YScAlIn₃Te₆ (C2)
functional: LAK
remark: doubtful: it includes the strain energy of another functional's geometry
formation energy: -0.73 eV/atom

strontium bismuth telluride (Sr₄BiTe₃) (Pm3̄m), I_Te, 1/12 substitution
functional: DFT-HSE06
density of states within about 0.4 eV of the Fermi level: 0.431 states/eV per atom

beta-BeO, Pt_Be, 12.5% Pt substitution
functional: DFT-PBEsol
lattice constant c: 2.726 Å
mean distance from the doped site to its 4 nearest neighbours: 2.051 Å
change in volume per atom: 13.78 %

Ta-Nb-Mo compound Ta₂NbMo₉ (Immm)
functional: r2SCAN+SOC
remark: doubtful: it includes the strain energy of another functional's geometry
formation energy: -0.11 eV/atom

titanium vanadium nickel germanide (TiVNi₂Ge₄) (I4/mmm)
functional: DFT-r2SCAN
density: 7.725 g/cm³
mean distance to the nearest neighbour: 2.635 Å
lattice constant a: 5.588 Å
lattice constant c: 6.977 Å
mean distance from Ge to its 12 nearest neighbours: 2.688 Å

AgSbSe (Pnma)
functional: DFT-r2SCAN
lattice constant a: 12.83 Å
lattice constant b: 4.337 Å
lattice constant c: 6.368 Å
density: 5.785 g/cm³
mean distance to the nearest neighbour: 2.594 Å
shortest distance between two atoms: 2.570 Å

LiCdInTe₂Se (P1)
functional: MACE-MPA-0 (machine-learned potential)
shear modulus (Hill average): 12.96 GPa
Young's modulus (Hill average): 33.66 GPa
energy of mixing from LiCdInSe3 and LiCdInTe3 in the Cm structure: -10.94 meV/atom
Poisson's ratio (Hill average): 0.298
longitudinal speed of sound in a polycrystal: 3.034 km/s
transverse speed of sound in a polycrystal: 1.627 km/s

Pt5PdZn2 (Pbam), Hg substituting for Zn, 1 in 8
functional: PET-MAD-S 1.6 (machine-learned potential)
substitution energy: 1.59 eV

CdAt₂ (P3̄m1), freestanding sheet, number of layers: 2
functional: HLE16
ionization potential: 7.37 eV

HgAl2S4 (I-4), neutral S vacancy, 35-atom cell
functional: DFT-r2SCAN
mean outward shift of the defect site's first shell of neighbours: -0.396 Å
largest shift of a host atom: 1.451 Å

Cs₂I₃Br (Cm)
functional: PET-OMAD-S (machine-learned potential)
remark: doubtful: the cell and its end members may not have kept one structure
energy of mixing from CsBr2 and CsI2 in the C2/m structure: -17.63 meV/atom

strontium arsenide (SrAs) (Immm), V_As⁰, strontium-rich, 32 atoms/cell
functional: DFT-HSE06
remark: doubtful: it includes the strain energy of another functional's geometry
formation energy: -0.24 eV

Sc-Cu-In compound ScCuIn (P6₃/mmc), V_Cu⁰, relative to the pure elements, supercell of 36 atoms
functional: DFT-r2SCAN
formation energy: 1.03 eV

MoO₂Cl₂ (Pmc2₁), freestanding sheet, number of layers: 2
functional: HISS+SOC
electron affinity: 5.87 eV

V-W-Rh compound V₃WRh₈ (C2/m)
functional: DFT-HSE06
remark: doubtful: it includes the strain energy of another functional's geometry
formation energy: -0.35 eV/atom

Nb-Cd compound Nb₃Cd₂ (Fmmm)
functional: MS-PBEl
density of states within about 0.4 eV of the Fermi level: 0.622 states/eV per atom

HfNbNiGe2 (C2/m), Pt substituting for Ni, 1 in 6
functional: optB88-vdW
density of states within about 0.4 eV of the Fermi level: 0.503 states/eV per atom

BaCa₂RuFe₂O₉ (P3m1)
functional: DFT-r2SCAN
remark: doubtful: the cell and its end members may not have kept one structure
energy of mixing from Ba3RuFe2O9 and Ca3RuFe2O9 in the P-3m1 structure: 13.18 meV/atom

Sb₂S₃, V_S⁰ (site 2 of 3) in a sheet, sulfur-rich, 30 atoms/cell
functional: DFT-r2SCAN
formation energy: 0.88 eV

LaIrSiP (P4/nmm), Cu_Ir, 1/8 substitution
functional: DFT-r2SCAN
density of states within about 0.4 eV of the Fermi level: 0.367 states/eV per atom

Pd-Cu-Sn compound Pd₃Cu₃Sn₂ (Pmm2), V_Pd⁰ (site 2 of 2), 32 atoms/cell
functional: DFT-PBEsol
density of states within about 0.4 eV of the Fermi level: 0.369 states/eV per atom

Ti-In compound TiIn (Pmma), (001) facet, t_film = 10.2 Å
functional: DFT-HSE06
theoretical band gap: 0.00 eV

vanadium iridium telluride (VIr₂Te₆) (C2/m)
functional: DFT-HSE06
largest spin moment on one atom: 2.333 μB

Ba-Mg-Au compound BaMg₂Au (R3m)
functional: DFT-r2SCAN
formation energy: -0.41 eV/atom

Pt₅Se₇Te₃ (P3m1), V_Pt⁰ (site 1 of 5), 45 atoms/cell
functional: BEEF-vdW
density of states within about 0.4 eV of the Fermi level: 0.323 states/eV per atom

CoSeBr (P-1), P substituting for Se, 1 in 12
functional: rVV10
net spin moment of the cell: 1 μB
largest spin moment on one atom: 0.320 μB

hafnium niobium antimonide (HfNb₂Sb) (Cmcm)
functional: DFT-PBEsol
volume: 19.5 Å³/atom

barium nickel silicide (BaNi₂Si) (Pmmn)
functional: DFT (LDA)
density of states within about 0.2 eV of the Fermi level: 0.491 states/eV per atom

Zn-In compound Zn₃In (Cmcm), (001) facet, t_film = 8.4 Å
functional: DFT-HSE06
density of states within about 0.2 eV of the Fermi level: 0.260 states/eV per atom

(010)-oriented Cd₂Hg₂STe₃ surface (Cm), t_film = 4.5 Å
functional: DFT-HSE06
ionization potential: 5.80 eV

InAl₂AsSb₂ (Imm2)
functional: DFT-PBEsol
electron effective mass: 0.06 m_e

SrCaAuAl (Amm2)
functional: SevenNet-0 (machine-learned potential)
volume: 29.6 Å³/atom